Computed values

Crystal & Case & Method & Remark & Reverse barrier referenced to the products adsorbed separately [eV] & TS energy vs. gas-phase reactant [eV] \\
\hline
reaction Si2H6* → 2 SiH3* on Ni-terminated δ-Ni2Si(100) (axes b < a < c) precovered with 5.7 Cl per nm² & in-plane cell area 1.05 nm² & optB88-vdW//rev-vdW-DF2 & the same calculation in rev-vdW-DF2 missed its lab check on clean surfaces' barriers; a lower path, on which other bonds change too, may exist & 2.28 & -0.28 \\